compound; system; method; remark; result
Cl diffusion along the coincidence interface of Ir(111) with N-terminated wurtzite AlN(000-1); 4:3 heterointerface supercell, azimuthal angle 30°, misfit strain of 1% and 1% accommodated in AlN; r2SCAN meta-GGA; "this method missed its lab check; an idealized interface"; "Q along [-101] (formation + migration) 1.49 eV; Q along [1-21] (formation + migration) 1.49 eV; change in diffusion activation energy from bulk to boundary (direction of lowest activation energy) -1.70 eV; difference between grain-boundary and bulk activation energies plus segregation energy (lowest-barrier direction) -4.38 eV"
H diffusion within the Σ5 symmetric tilt grain boundary with (210) boundary plane and [001] tilt axis in fcc Ir; -; r2SCAN meta-GGA; this method missed its lab check; "Q along [001] (formation + migration) 0.49 eV; Q along [1-20] (formation + migration) 0.50 eV; change in diffusion activation energy from bulk to boundary (direction of lowest activation energy) 0.19 eV; difference between grain-boundary and bulk activation energies plus segregation energy (lowest-barrier direction) -0.71 eV"
Si diffusion along the (21-31) twin boundary in hcp Ru; -; DFT (PBEsol); the same calculation in r2SCAN missed its lab check; "Q along [-12-1-3] (formation + migration) 2.21 eV; activation energy including any defect formation (in the plane, perpendicular to [-12-1-3]) 2.67 eV; change in diffusion activation energy from bulk to boundary (direction of lowest activation energy) -2.41 eV; difference between grain-boundary and bulk activation energies plus segregation energy (lowest-barrier direction) -3.57 eV"
Sn diffusion in bulk Mo; -; r2SCAN meta-GGA; this method missed its lab check; sum of migration energy and any defect formation energy 4.16 eV